Simulation summary

formula; space group; case; theory; remark; near-Fermi-level density of states (DOS, window half-width ≈ 0.4 eV) [states/eV per atom]
NiAs-type ZrTe; P6_3/mmc; (11-20) facet, 5.5-Å-thick slab; PBEsol; -; 0.709
Hf3Zr2S5Te5; P3m1; -; PBE; doubtful; 0.213
Al2Cu; P-3m1; -; WC; -; 0.271
InGaTe2; P4/mmm; Pb substituting for In, 25% Pb; rSCAN; -; 0.402
SnGe; F-43m; -; PBE; -; 0.067
HfC; P6_3/mmc; -; PBE; -; 0.098
ordered Ta0.75Nb0.25Se2; P-6m2; I on the Se site (site 3 of 4), doped with 4.17% iodine; LDA; -; 0.529
γ-MoC; P-6m2; neutral Mo vacancy, 36-atom cell; PBE; -; 0.314